{"formula": "La3AgO6", "sg": "P2/m", "xc": "r²SCAN", "electrons per atom (filled shells, Ag 4d)": 9.0, "band centre from the valence band top (filled shells, Ag 4d) [eV]": -4.21, "electrons per atom (filled shells, La 5d)": 1.2, "band centre from the valence band top (filled shells, La 5d) [eV]": -1.98, "electrons per atom (filled shells, La 4f)": 0.2, "band centre from the valence band top (filled shells, La 4f) [eV]": -1.06}
{"formula": "triclinic C10H6N2O4S", "sg": "P-1, triclinic", "xc": "r2SCAN+rVV10", "electrons per atom (filled shells, N 2p)": 2.7, "band centre from the valence band top (filled shells, N 2p) [eV]": -6.98, "electrons per atom (filled shells, S 3p)": 3.9, "band centre from the valence band top (filled shells, S 3p) [eV]": -3.50}
{"formula": "tetragonal Yb2Pd3AuSi4 (ytterbium palladium gold silicide)", "sg": "P-4m2, tetragonal", "xc": "r²SCAN", "electrons per atom (filled shells, Au 5d)": 9.5, "band centre from the Fermi level (filled shells, Au 5d) [eV]": -5.78, "electrons per atom (filled shells, Si 3p)": 2.9, "band centre from the Fermi level (filled shells, Si 3p) [eV]": -3.71}
{"formula": "tetragonal ScNbGe (scandium niobium germanide)", "sg": "I4/mmm, tetragonal", "xc": "r²SCAN", "electrons per atom (filled shells, Ge 4p)": 3.2, "band centre from the Fermi level (filled shells, Ge 4p) [eV]": -2.71}
{"formula": "monoclinic HgRb2TeS", "sg": "P2_1/m, monoclinic", "xc": "r2SCAN+rVV10", "electrons per atom (filled shells, Rb 4p)": 6.0, "band centre from the valence band top (filled shells, Rb 4p) [eV]": -10.73, "electrons per atom (filled shells, Hg 5d)": 9.9, "band centre from the valence band top (filled shells, Hg 5d) [eV]": -6.76, "electrons per atom (filled shells, Te 5s)": 1.9, "band centre from the valence band top (filled shells, Te 5s) [eV]": -10.51}
{"formula": "monoclinic Cl3AsF6", "sg": "P2_1/c, monoclinic", "xc": "r2SCAN+rVV10", "electrons per atom (filled shells, As 4s)": 0.6, "band centre from the valence band top (filled shells, As 4s) [eV]": -9.60, "electrons per atom (filled shells, As 4p)": 0.9, "band centre from the valence band top (filled shells, As 4p) [eV]": -5.75, "electrons per atom (filled shells, Cl 3p)": 4.5, "band centre from the valence band top (filled shells, Cl 3p) [eV]": -2.84}
{"formula": "tetragonal Y-Ir-In compound Y5Ir4In", "sg": "P4/mmm, tetragonal", "xc": "r²SCAN", "electrons per atom (filled shells, Y 4d)": 2.1, "band centre from the Fermi level (filled shells, Y 4d) [eV]": -2.79, "electrons per atom (filled shells, Ir 5d)": 8.1, "band centre from the Fermi level (filled shells, Ir 5d) [eV]": -2.66, "electrons per atom (filled shells, In 5s)": 1.2, "band centre from the Fermi level (filled shells, In 5s) [eV]": -5.49}
{"formula": "C12H12ClFN2O3", "sg": "P-1", "xc": "r2SCAN+rVV10", "electrons per atom (filled shells, N 2p)": 3.2, "band centre from the valence band top (filled shells, N 2p) [eV]": -5.88, "electrons per atom (filled shells, Cl 3p)": 5.1, "band centre from the valence band top (filled shells, Cl 3p) [eV]": -2.97, "electrons per atom (filled shells, F 2p)": 5.2, "band centre from the valence band top (filled shells, F 2p) [eV]": -6.42}